Simulation summary

monoclinic ScTaCoSi2 (C2/m), under 2 GPa pressure | DFT-r2SCAN | maximum first-shell bond length around cobalt: 2.293 angstrom | volumetric change: -1.095 %
monoclinic In4PbGe3Te4 (Pm), biaxially strained by +1.5% in the (001) plane | r²SCAN+D3(BJ) | elastic strain energy: 3.296 meV per atom | mean biaxial stress (tension positive): 1.065 GPa
TaRhCoZn (F-43m) | DFT-HSE06 | total magnetic moment per atom: 0.25 μ_B/atom
monoclinic La3AuO6 (P2/m) | SevenNet-0+D3(BJ) (machine-learned potential) | compression modulus: 111 GPa
tetragonal LaCr2Si2 (I4/mmm), [110] axis strained uniaxially by -1.6% | BEEF-vdW | density of states within about 0.2 eV of the Fermi energy: 0.506 states/eV per atom | maximum local spin moment: 2.238 μB
Ni3InSnS2 (R-3m), -1.5% biaxial strain in the (0001) plane | DFT-HSE06 | calculated band gap Eg: 0.00 eV
orthorhombic FeRh6Pd (Pmm2) | HISS (remark: not the ground state) | density of states within about 0.2 eV of the Fermi energy: 0.346 states/eV per atom | spin polarisation in the vicinity of the Fermi level: -57.16 % | maximum local spin moment: 3.605 μB
tetragonal CoIr2Zn (P4mm) | DFT-PBEsol | V/N: 12.9 Å³ per atom
cubic Ni3Si (Pm-3m) | DFT-PBEsol | V/N: 10.4 Å³ per atom
tetragonal CaCo2Ga2 (I4/mmm) | PET-OMat-S (machine-learned potential) | isotropic shear modulus μ (Hill approximation): 33.99 GPa | Hill-averaged Young's modulus: 89.30 GPa | elastic modulus C11: 124.7 GPa | elastic modulus C12: 42.95 GPa | elastic modulus C13: 68.52 GPa | elastic modulus C33: 111.2 GPa
tetragonal Nb4P5 (I4/m), biaxially strained by -0.5% in the (001) plane | DFT-r2SCAN | a: 7.827 angstrom | lattice parameter c: 4.989 angstrom | D_calc: 5.721 g cm⁻³ | mean distance to the closest neighbouring atom: 2.485 angstrom | shortest Nb–neighbor distance in the first coordination shell: 2.478 angstrom | maximum first-shell bond length around niobium: 2.594 angstrom
orthorhombic GeSiCSn (I2_12_12_1), uniaxially strained by +2% along [010], zero transverse strain | DFT-HSE06 | calculated band gap Eg: 1.02 eV
cubic AgPdSn (F-43m) | PBEsol+SOC | density of states within about 0.2 eV of the Fermi energy: 0.441 states/eV per atom | mean Fermi speed: 9.983 10⁵ m/s
monoclinic In6Se5 (C2/m) | DFT-HSE06 | V/N: 26.5 Å³ per atom
tetragonal La2CoLiC (P4/mmm) | DFT-HSE06 | enthalpy of formation: -0.01 eV per atom
tetragonal ordered Hf0.5Ti0.5O2 (I-4m2) | DFT (LDA) | V/N: 12.3 Å³ per atom
rhombohedral B6As (R-3m) | PET-OMAD-S (machine-learned potential) | enthalpy of formation: -0.16 eV per atom
trigonal Cd5ZnS3Se3 (P3m1) | SevenNet-l3i5 (machine-learned potential) | isotropic shear modulus μ (Hill approximation): 15.09 GPa | Hill-averaged Young's modulus: 41.13 GPa | elastic modulus C11: 68.32 GPa | elastic modulus C12: 41.13 GPa | elastic modulus C13: 35.85 GPa | elastic modulus C33: 87.14 GPa
orthorhombic NbV2Ge6 (C222), biaxially strained by -0.75% in the (010) plane | SevenNet-0 (machine-learned potential) | elastic strain energy: 1.260 meV per atom | mean biaxial stress (tension positive): -1.743 GPa
Fe8GaP4 (I4/m) | DFT-r2SCAN (remark: doubtful: it includes the strain energy of another functional's geometry) | enthalpy of formation: -0.10 eV per atom
Nb4Cr2IrRh (P4/mmm) | DFT (LDA) (remark: doubtful: it includes the strain energy of another functional's geometry) | enthalpy of formation: -0.19 eV per atom
rhombohedral Zn4S2SeTe (R3m) | DFT-r2SCAN | calculated band gap Eg: 0.00 eV
monoclinic ZrTiPd2Si4 (Pm), biaxially strained by +1.5% in the (001) plane | PET-OMat-S (machine-learned potential) | V/N: 15.9 Å³ per atom
Mg2SOCl2 (C2) | HSE06+D3 | average distance from the Mg site to its first coordination shell: 2.018 angstrom
Mn3Co4Pt3 (P3m1) | MACE-MPA-0 (machine-learned potential) | lowest optical-branch frequency at the BZ center (negative for an imaginary mode): 29.71 cm⁻¹
hexagonal CoIn2 (P6_222), under 7.5 GPa pressure | DFT-r2SCAN | density of states within about 0.4 eV of the Fermi energy: 0.787 states/eV per atom | H − H(Fddd): 8.800 meV per atom
monoclinic Pb5Ge4Si7 (Pm) | DFT-r2SCAN | D_calc: 6.093 g cm⁻³ | mean distance to the closest neighbouring atom: 2.508 angstrom | a: 7.066 angstrom | b-axis lattice constant: 4.005 angstrom | lattice parameter c: 14.70 angstrom | lattice parameter β (conventional cell): 93.58 degrees
monoclinic C6H4BCl3N2Se (C2/m) | HISS | CBM effective mass: 2.29 m_e
hexagonal SiO2 (P6_322), uniaxially strained by -2.4% along [0001], zero transverse strain | TASK | CBM effective mass: 0.59 m_e; vs measured: SiO2 (amorphous): electron mass = 0.5 m_e (film, tunnelling effective mass, thermally grown thin oxide, Fowler-Nordheim tunnelling)
monoclinic VMoGe3As (Cm) | DFT-HSE06 (remark: doubtful: it includes the strain energy of another functional's geometry) | enthalpy of formation: -0.18 eV per atom
cubic KPbTa2O6 (Fm-3m), [110] axis strained uniaxially by -1% | DFT-PBEsol | V/N: 12.9 Å³ per atom
orthorhombic ordered Hf1.5Ti0.5Au3 (Amm2) | PET-OMat-S (machine-learned potential) | lowest optical-branch frequency at the BZ center (negative for an imaginary mode): -40.12 cm⁻¹